Simulation summary

- clean (-111)-oriented slab of monoclinic ZrO2, etch step *ZrF + HF(g) → *ZrF-F + H (on 1 O), where F is shared with Zr (HF splitting its H-F bond; once the site has reacted with 1 HF), 1.33 nm² supercell: r2SCAN+rVV10 length of the newly formed Zr-F bond in the product 2.26 angstrom